formula & system & method & remark & result \\
\hline
free-standing HfO$_{2}$ slab (parent phase: monoclinic P21/c, orientation: (001), cation layers: 6) & H$_{2}$O coverage of 3 per 26 Å² on each side & one-shot HSE06 on r2SCAN+rVV10 orbitals and geometries & this method missed its lab check; some molecules are loosely bound and turn easily; sensitive to the arrangement of H; the k-mesh can miss a band edge & bulk-referenced ionization potential (average of the two surfaces) 7.75 eV \\
freestanding Hf$_{0.5}$Zr$_{0.5}$O$_{2}$ membrane with (011) faces and 8 cation layers, derived from the polar oIII polymorph (Pca2_1) & polar axis c, Hf and Zr in alternate planes, with 1 × (3 O replaced by 2 N) on each face per 37 Å² cell & r2SCAN+rVV10 & the same calculation in HSE06 missed its lab check; the k-mesh can miss a band edge & E$_{vac}$ − E$_{VBM}$(bulk) at the positive polar surface 6.41 eV; ionisation potential from the bulk valence band maximum at the negatively polarised face 6.99 eV \\
a free-standing (100) film of 6 cation layers cut from antipolar orthorhombic (Pbca) ZrO2 & indexed on a 10.1 × 5.3 × 5.1 Å cell, with 1 H2O taken up on each face per 27 Å² cell & r2SCAN+rVV10 & not checked against measurements; sensitive to the arrangement of H; the k-mesh can miss a band edge & E$_{vac}$ − E$_{VBM}$ averaged over both surfaces 6.85 eV; mean electron affinity of the two faces 2.58 eV; theoretical VBM–CBM gap (counting any surface states) 4.3 eV \\